DFT results

r²SCAN+rVV10 predicts that CH4 adsorbed on the clean m-HfO2(-111) surface (molecular adsorbate, areal density 0.76 nm⁻²) has a length of the shortest adsorbate-to-surface H-Hf bond of 2.59 angstrom and a maximum adsorption-induced C–H bond length change of 0.008 angstrom.